Simulation summary

Q: What does MACE-MPA-0 (machine-learned potential) give for BeCu₂GeTe₄ [I4̄2m]?
A: The formation energy is -0.17 eV per atom.